Computed values

r²SCAN+rVV10 gives K3Ce3US8 (space group R-3m) a depth of the other spin channel's band edge below the valence band maximum of 2.14 eV and an energy of the other spin channel's band edge above the conduction band minimum of 0.77 eV.
r²SCAN predicts that LiPu2N3 (space group Immm, #71) has a depth of the other spin channel's band edge below the valence band maximum of 0.90 eV and an energy of the other spin channel's band edge above the conduction band minimum of 1.05 eV.
r²SCAN+rVV10 predicts that Ag2U3S8 (space group C2/m) has a depth of the other spin channel's band edge below the valence band maximum of 0.41 eV and an energy of the other spin channel's band edge above the conduction band minimum of 0.22 eV.
r²SCAN+U predicts that TlV4O10 (space group P-1, #2) has a depth of the other spin channel's band edge below the valence band maximum of 1.41 eV and an energy of the other spin channel's band edge above the conduction band minimum of 0.12 eV.
r²SCAN+rVV10 gives Rb2MgPaS4 (space group P2/m) a depth of the other spin channel's band edge below the valence band maximum of 2.19 eV and an energy of the other spin channel's band edge above the conduction band minimum of 0.23 eV.
r²SCAN+rVV10 gives PuS3 (space group P21/m) a depth of the other spin channel's band edge below the valence band maximum of 0.66 eV and an energy of the other spin channel's band edge above the conduction band minimum of 1.23 eV.
r²SCAN+rVV10 predicts that Pb2UCl8 (space group C2/m, #12) has a depth of the other spin channel's band edge below the valence band maximum of 1.58 eV and an energy of the other spin channel's band edge above the conduction band minimum of 0.73 eV.